compound, symmetry, method, "near-Fermi-level density of states (DOS, window half-width ≈ 0.2 eV) [states/eV per atom]", spin polarization near EF [%], highest spin moment of any atom [μB]
CoHoGe2, No. 63, DFT-r2SCAN, 0.856, -48.34, 3.778